Simulation summary

| Crystal | Space group | Theory | Result |
|---|---|---|---|
| magnesium silicide MgSi | P2_1/m, #11 | r²SCAN | average Bader charge of Mg 1.58 e; average Bader charge of Si -1.58 e |
| La2CuAu intermetallic | Pmn2_1, #31 | r²SCAN | B_0 63 GPa |
| barium mercury sulfide Ba2HgS5 | Pnma, #62 | r2SCAN+rVV10 | average Bader volume of Ba 25.8 Å³; average Bader volume of Hg 27.2 Å³; average Bader volume of S 28.0 Å³ |
| zinc beryllium sulfide ZnBeS2 | Pmn2_1, #31 | r²SCAN | average Bader volume of Zn 12.6 Å³; average Bader volume of Be 2.1 Å³; average Bader volume of S 26.3 Å³ |
| MnH3C7O3 | P-1 | r2SCAN+rVV10 | average Bader volume of Mn 9.2 Å³; average Bader volume of H 6.0 Å³; average Bader volume of C 10.3 Å³; average Bader volume of O 19.3 Å³ |
| K5Pb24 intermetallic | I-43m, #217 | r²SCAN | Pb-6s N(E_F) per eV per Pb atom 0.029; Pb-6p N(E_F) per eV per Pb atom 0.22 |
| Y3IrPdAl2Sn2 | Amm2, #38 | r²SCAN | size of the Al NMR quadrupolar coupling C_Q 11.0 MHz; maximum aluminum nuclear quadrupole resonance (NQR) frequency 3.20 MHz; Sn-site V_zz -15.0 ×10²¹ V/m²; asymmetry parameter η of the Sn EFG tensor 0.37 |
| Cs3B3Se10 | P-1, #2 | HSE06 | theoretical band gap E_g 2.74 eV |
| nickel vanadium sulfide Ni3V2S8 | Pbam, #55 | r²SCAN | n-type DOS effective mass 3.2 mₑ; N_C (300 K) 1.4e+20 per cm³; energy distance from the lowest conduction band to the next 0.00 eV; valence-band hole effective mass 2.3 mₑ; DOS effective mass m*_DOS (holes) 3.7 mₑ; effective density of states at the valence band edge at room temperature 1.8e+20 per cm³ |
| rubidium uranium titanium sulfide Rb3U2TiS6 | C2/m, #12 | r2SCAN+rVV10 | shortest Ti–S distance 2.63 Å; shortest U–S distance 2.77 Å; shortest Rb–S distance 3.25 Å |
| EuGaAl3 intermetallic | I4mm, #107 | r²SCAN | average interband ε₂ between 800 and 2500 nm 33 |
| barium copper beryllium fluoride BaCuBe2F8 | C2/m, #12 | r²SCAN | magnetization M 0.08 μ_B/atom |
| LaMg2PtIn intermetallic | I4mm, #107 | r²SCAN | elastic constant C11 81.3 GPa; elastic constant C12 61.2 GPa; elastic constant C13 47.6 GPa; elastic constant C33 101 GPa; elastic constant C44 32.5 GPa; elastic constant C66 30.6 GPa |
| CaAgAuGa2 intermetallic | Imm2, #44 | r²SCAN | (ρλ)_max (worst transport axis) 12.6 ×10⁻¹⁶ Ω m² |
| rubidium sodium gold oxide RbNa2AuO2 | Pnnm, #58 | r²SCAN | average Bader volume of Rb 25.8 Å³; average Bader volume of Na 9.2 Å³; average Bader volume of Au 31.4 Å³; average Bader volume of O 18.6 Å³ |
| CaPuBr4 | C2/m | r2SCAN+rVV10 | theoretical energy gap E_g in the insulating spin channel 5.02 eV |
| potassium sodium magnesium chloride K3NaMgCl6 | R-3c, #167 | HSE06 | theoretical band gap E_g 6.63 eV |
| RbVP2O7 (rubidium vanadium(III) diphosphate) | P2_1/c, #14 | r2SCAN+U | average Bader volume of Rb 25.5 Å³; average Bader volume of V 8.0 Å³; average Bader volume of P 2.8 Å³; average Bader volume of O 15.6 Å³ |
| thallium indium tin bromide TlIn2SnBr5 | Cmc2_1, #36 | r2SCAN+rVV10 | formation energy -0.74 eV per atom |
| barium praseodymium zinc sulfide BaPr2ZnS5 | I4/mcm, #140 | r²SCAN | elastic shear modulus 36.4 GPa; Young's modulus of elasticity 92.3 GPa; Poisson's coefficient ν 0.27; crystal density 4.96 g cm⁻³; bulk modulus B 65.8 GPa; elastic anisotropy index Aᵁ 0.06 |
| C2H5CuINS | P31c, #159 | r2SCAN+rVV10 | number of 2p electrons per carbon atom in filled states 2.7; occupied C 2p band center relative to the valence band maximum -6.41 eV; number of 3p electrons per sulfur atom in filled states 4.4; occupied S 3p band center relative to the valence band maximum -3.90 eV; number of 5p electrons per iodine atom in filled states 5.6; occupied I 5p band center relative to the valence band maximum -2.30 eV |
| Ti5NbFe4 intermetallic | P4/mmm, #123 | r²SCAN | lightness in the CIE L*a*b* color space 81; CIELAB a* 0.00; CIELAB b* (+ yellow, − blue) 0.00; colour coordinate C* (CIELAB) 0.00 |
| ordered K0.5Na0.5BCl4 | R-3, #148 | r2SCAN+rVV10 | mean atomic volume 22.8 Å^3/atom |
| Ta2Rh9Cu | P4/mmm | r²SCAN | average Bader charge of Ta 1.62 e; average Bader charge of Rh -0.39 e; average Bader charge of Cu 0.24 e |
| thallium iron fluoride Tl2FeF6 | P-1, #2 | HSE06 | maximum absolute site-projected moment within Fe spheres 4.08 μB; maximum absolute site-projected moment within Tl spheres 0.16 μB |
| ordered Hg0.4Cd0.6Se0.2S0.8 | I-4m2, #119 | GW (G₀W₀@r2SCAN) | theoretical band gap E_g 1.08 eV |
| LaY6Sc2 intermetallic | P-62m, #189 | r²SCAN | (ρλ)_max (worst transport axis) 50.3 ×10⁻¹⁶ Ω m²; spin polarization of the current 20 % |
| LaYIr4Si4 | P4/mmm | r²SCAN | lightness in the CIE L*a*b* color space 72; CIELAB a* 3; CIELAB b* (+ yellow, − blue) 1; colour coordinate C* (CIELAB) 3 |
| sodium strontium plutonium oxide Na2SrPuO4 | P2/m, #10 | r²SCAN | absolute value of the spin moment μ_S at the Pu site (SOC included) 3.35 μB |
| potassium silver sulfide K3AgS2 | R-3c, #167 | r2SCAN+rVV10 | elastic shear modulus 9.3 GPa; Young's modulus of elasticity 24.6 GPa; Poisson's coefficient ν 0.32; crystal density 2.58 g cm⁻³; bulk modulus B 22.4 GPa; elastic anisotropy index Aᵁ 0.49 |
| Zr2FePdSb2 | I-42d | r²SCAN | Sb-site V_zz -3.50 ×10²¹ V/m²; asymmetry parameter η of the Sb EFG tensor 0.84; size of the Sb NMR quadrupolar coupling C_Q 45.9 MHz; maximum antimony nuclear quadrupole resonance (NQR) frequency 12.5 MHz |
| rubidium copper chromium sulfide Rb2Cu2CrS4 | P4_2/mcm, #132 | r²SCAN | site-resolved magnetic moment (Cr) 1.90 μB |